Computed values

We ran DFT (r2SCAN) on NiCr3Ru4(BO3)8 in P-1, No. 2 and found that its shear modulus is 110 GPa and its Young's modulus is 282 GPa.
When the (100) surface plane of Mn3O(SeO3)3 in C2/m, No. 12 is calculated with DFT (r2SCAN), the surface energy is 0.1 J/m2.
When Fe5GaGe2 in I4/mmm, No. 139 is calculated with DFT (r2SCAN), the magnetic moment is 1.7 μB/atom.
We ran r2SCAN+U on RbNdF4 in R-3m, No. 166 (remark: 4f moments left out) and found that its magnetic moment is 0.0 μB/atom.
When Cd8GaP15 in P1, No. 1 is calculated with r2SCANh, the formation energy is -0.2 eV/atom.
When the (111) surface of FeBe2 in Fd-3m is calculated with RPBE (remark: on the Fe side of (111), next to Be and Fe), the barrier to splitting gaseous N2 in RPBE is 0.44 eV, the barrier to splitting adsorbed N2 in RPBE is 0.86 eV, the transition-state energy for splitting N2 in RPBE is 0.44 eV and the energy of N2's fragments side by side in RPBE is -0.40 eV.
We ran hybrid DFT (HSE06) on Sr4W3O13 in P-1, No. 2 and found that its formation energy is -2.7 eV/atom.
We ran DFT (r2SCAN) on GdZr7O15F in P1, No. 1 (remark: the magnetic order is undecided) and found that its magnetic moment is 0.3 μB/atom.
We ran DFT (r2SCAN) on Sc2Hf4TaN8 in I4/mmm, No. 139 and found that its calculated band gap is 0.0 eV.
We ran DFT (r2SCAN) on BiAlSn6O16 in P2, No. 3 and found that its density is 7.15 g/cm³, its energy above competing phases is 47 meV/atom and its cohesive energy is 4.80 eV/atom.
We ran DFT (r2SCAN) on CsZr3Se6 in C2/m and found that its magnetic moment is 0.0 μB/atom.
We ran hybrid DFT (HSE06) on Hf2(CN2)N2 in P-3m1, No. 164 and found that its calculated band gap is 3.5 eV.
We ran DFT (r2SCAN) on the (112) surface plane of Mg11V10O21 in Cm, No. 8 (remark: may be polar) and found that its surface energy is 2.0 J/m2.
We ran DFT (r2SCAN) on Ta2V4O13 in C2/m, No. 12 and found that its density is 5.39 g/cm³, its energy above competing phases is 51 meV/atom and its cohesive energy is 6.52 eV/atom.
When K3CuF6 in Ia-3 is calculated with DFT (r2SCAN) (remark: the magnetic order is undecided), the largest atomic moment is 1.22 μB, the magnetisation is 0.13 T and the lead of parallel spins over the best other order is 0.0 meV per magnetic atom.
We ran DFT (r2SCAN) on KSi8As3 in P21/m and found that its density is 2.86 g/cm³, its energy above competing phases is 39 meV/atom and its cohesive energy is 4.06 eV/atom.
When Pb2Al6SnSi6O24 in P-3, No. 147 is calculated with DFT (r2SCAN), the magnetic moment is 0.0 μB/atom.
We ran r2SCAN+rVV10 on the (100) surface plane of GaAlN2 in Pna21, No. 33 and found that its surface energy is 2.4 J/m2.
When Sr7Ag24CuF48 in Cmm2 is calculated with DFT (r2SCAN), the density is 5.17 g/cm³, the energy above competing phases is 67 meV/atom and the cohesive energy is 3.58 eV/atom.
When the (11-21) surface plane of K3SbO in P3m1, No. 156 is calculated with r2SCAN+rVV10 (remark: perhaps lowered by a distortion), the surface energy is 0.3 J/m2.
When the (13-2) surface of La2Zr4Al3C3 in C2/m is calculated with DFT (r2SCAN), the work function is 3.3 eV.
We ran hybrid DFT (HSE06) on AlGeTe in P3m1, No. 156 and found that its calculated least direct gap is 1.39 eV and its calculated band gap with spin-orbit coupling is 1.18 eV.
We ran DFT (r2SCAN) on PdTiCl6 in Fdd2 and found that its bulk modulus is 7 GPa.
When LiYH4 in Pban, No. 50 is calculated with hybrid DFT (HSE06), the calculated band gap is 3.3 eV.
We ran DFT (r2SCAN) on MgTa36Si17C18 in P-6m2, No. 187 and found that its bulk modulus is 231 GPa.
When Be6CdH12 in R-3, No. 148 is calculated with r2SCAN+rVV10, the magnetic moment is 0.0 μB/atom.
When the (102) surface plane of BaCdO2 in Pnma, No. 62 is calculated with DFT (r2SCAN), the surface energy is 0.8 J/m2.
When Y2SiO4Te in Pbcm, No. 57 is calculated with hybrid DFT (HSE06), the calculated least direct gap is 2.78 eV.
When rhombohedral La2Co7 is calculated with DFT (r2SCAN), the density is 8.25 g/cm³, the energy above competing phases is 91 meV/atom, the cohesive energy is 4.49 eV/atom and the states at Fermi level is 0.90 per eV per atom.
When wolframite-type ScTaO4 is calculated with hybrid DFT (HSE06), the volume is 12 Å³/atom.
We ran DFT (r2SCAN) on Ti4WGe5Sb5 in P4/nmm, No. 129 and found that its bulk modulus is 115 GPa.
When MgGa2SiP4 in I-42m, No. 121 is calculated with QSGW with the vertex, the band gap by QSGW with the vertex is 2.50 eV and the least direct gap by QSGW with the vertex is 2.50 eV.